Simulation summary

Sr2Bi2O7 [Imma], interstitial Bi; r2SCAN with HSE06 band edges; zero phonon line (hole capture at charge +4) 0.93 eV; relaxation energy (hole capture at charge +4) 0.33 eV; mean phonon energy (hole capture at charge +4) 57 meV; lower bound on the Huang Rhys factor (hole capture at charge +4) 5.7; classical barrier to nonradiative capture (hole capture at charge +4) 0.28 eV; emission peak if radiative (hole capture at charge +4) 0.61 eV
VW₂Al₈ [C2/m]; r2SCAN meta-GGA; universal anisotropy index 0.50
TiAl/AlGaSb₂(001); r2SCAN with HSE06 band edges (remark: this method failed a lab check: a barrier's change between two contacts on one III–V crystal; this method failed a lab check: a barrier's change between two nitrides or other such compounds on Si or Ge); electron barrier 0.46 eV; hole barrier 0.39 eV
Gd₆OsO₁₂ [R3̄]; r2SCAN meta-GGA; field gradient Vzz (Os) -16.8 ×10²¹ V/m²; field gradient's asymmetry (Os) 0.90
Fe2Co4AlSi [R-3m]; r2SCAN with spin–orbit coupling; magnetic anisotropy constant 0.018 MJ/m³; magnetic anisotropy energy 0.0017 meV per magnetic atom
Sr6TiO8 [Fm-3m], Co on Ti's site, in the growth that favours it most; r2SCAN with HSE06 band edges (remark: further charges may be stable); formation energy with Fermi level at valence band top (charge +3) -0.21 eV; formation energy with Fermi level at valence band top (charge +2) -0.98 eV; formation energy with Fermi level at valence band top (charge +1) -0.43 eV
Bi₁₂TiO₂₀ [I23], Sn-for-Bi substitution (Sn_Bi), in the growth that favours it most; r2SCAN with HSE06 band edges; formation energy with Fermi level at valence band top (charge +1) -0.65 eV
SrMoO₄ [P2₁/c], O vacancy (V_O), site 4e at 0.12 0.65 0.61; r2SCAN with HSE06 band edges; transition level above valence band (-1/-2) 5.60 eV; transition level below conduction band (-1/-2) 0.14 eV
L12 TaCo₃ [Pm3̄m], neutral Ta vacancy (V_Ta), Ta-rich; r2SCAN meta-GGA (remark: ends as Co on Ta's site, 4.4 Å from a vacancy of Co); defect formation energy 2.6 eV
Cu2CdSiS4 [Pmn21], on the r2SCAN structure; G0W0 and the Wannier-Mott model, for the lowest exciton, which may be dark or indirect (remark: with the binding by the Wannier–Mott model); calculated optical gap 2.30 eV [experiment: band gap 2.45 eV (orthorhombic)]
La2YCo2 [C2/c]; r2SCAN meta-GGA; mean spins by Hirshfeld partitioning (Co) 0.76 μB
NaLaFeO4 [I4mm]; r2SCAN meta-GGA; mean field temperature 724 K; Curie Weiss temperature 723 K